Simulation summary

crystal; case; method; result
Ir(111), with a quarter layer of O in fcc hollows (2×2); "Cl atom (bonded to Zr, and to Ir of the surface; one of 2 alike) of intact adsorbed ZrCl4, coverage 0.98 per nm²"; r²SCAN+rVV10; "r(Cl-Zr) 2.57 angstrom; length of the Cl-Ir bond to the substrate 2.43 angstrom; height above the topmost non-hydrogen atom of the adsorbate-free surface 1.2 angstrom"
bare Cu(111); "Cl atom (bonded to Zr, and to Cu of the surface; one of 4 alike) of intact adsorbed ZrCl4, coverage 1.14 per nm²"; r²SCAN+rVV10; "r(Cl-Zr) 2.48 angstrom; length of the Cl-Cu bond to the substrate 2.50 angstrom; height above the topmost non-hydrogen atom of the adsorbate-free surface 2.6 angstrom"
Ru(0001), with a quarter layer of O in hcp hollows (2×2); Cl atom (bonded to Zr) of intact adsorbed ZrCl4, coverage 0.99 per nm²; r²SCAN+rVV10; "r(Cl-Zr) 2.35 angstrom; height above the topmost non-hydrogen atom of the adsorbate-free surface 3.7 angstrom"